[TaOCl(OH)3(H2O)]⁻ in aqueous solution, octahedral coordination, spin singlet
functional: B3LYP-D4/C-PCM with 12 explicit outer waters
mean bond length ⟨Ta–Cl⟩: 2.853 Å
d_avg(Ta=O): 1.789 Å
average Ta–OH bond length: 1.975 Å
mean Ta–O(water) bond distance: 2.222 Å
number of hydrogen bonds donated to outer-sphere water molecules: 5
number of hydrogen bonds accepted from outer-sphere water molecules: 9